| crystal | space group | system | method | remark | calculated band gap [eV] | lab value |
|---|---|---|---|---|---|---|
| MnGeP2 | I-42d | - | r2SCAN0 | - | 2.90 | - |
| Ba$_3$Dy$_2$P$_4$S$_{16}$ | Pbcn, no. 60 | with r2SCAN cell and atomic positions | r2SCAN0 | 4f levels left out | 4.33 | - |
| skutterudite RhSb$_3$ | - | - | HSE06 | - | 0.17 | - |
| orthorhombic LaGaO3 | Pnma | on the r2SCAN structure | r2SCANh | - | 5.29 | band gap = 4.4 eV (orthorhombic perovskite) |